tetragonal Hf<sub>4</sub>ZrC<sub>5</sub> (I4/mmm, tetragonal); r²SCAN; volume: 12.6 Å³/atom
monoclinic NaInSeTe (Cc, monoclinic), neutral selenium-site vacancy (V<sub>Se</sub>), 32-atom simulation cell, with respect to the elemental phases; r²SCAN; formation energy: 2.07 eV
orthorhombic GeO (Pmn2<sub>1</sub>, orthorhombic), nanosheet, 4-layer-thick film; r2SCAN+rVV10; ionization energy: 5.13 eV
Zn2SeTe (P3m1); DD-r2SCANH; computed widest gap near the Fermi level: 1.783 eV; computed gap between filled and empty levels: 1.783 eV; vs measured: ZnSe0.5Te0.5 (alloy, F-43m): band gap 2.12 eV